DFT results

KBPO4F [Cc, #9]; DFT (r2SCAN); root mean square displacement (RMSD) of P along the crystallographic a axis at 298 K 0.076 Å; rms displacement of P along the b axis at 298 K 0.072 Å; rms vibrational amplitude of phosphorus in the c direction at 298 K 0.099 Å; root mean square displacement (RMSD) of O along the crystallographic a axis at 298 K 0.098 Å; rms displacement of O along the b axis at 298 K 0.095 Å; rms vibrational amplitude of oxygen in the c direction at 298 K 0.121 Å
BaGa2SiS6 [P1, #1]; DFT (r2SCAN); root mean square displacement (RMSD) of Si along the crystallographic a axis at 298 K 0.092 Å; rms displacement of Si along the b axis at 298 K 0.092 Å; rms vibrational amplitude of silicon in the c direction at 298 K 0.099 Å; root mean square displacement (RMSD) of S along the crystallographic a axis at 298 K 0.110 Å; rms displacement of S along the b axis at 298 K 0.106 Å; rms vibrational amplitude of sulfur in the c direction at 298 K 0.107 Å
YAgTe2O8 [I-4, #82]; DFT (r2SCAN); rms vibrational amplitude of oxygen in the c direction at 298 K 0.099 Å; rms thermal displacement of O atoms normal to the c axis at 298 K 0.103 Å
BaAg2GeSe2S2 [C2, #5]; r2SCAN+rVV10; root mean square displacement (RMSD) of S along the crystallographic a axis at 298 K 0.108 Å; rms displacement of S along the b axis at 298 K 0.107 Å; rms vibrational amplitude of sulfur in the c direction at 298 K 0.113 Å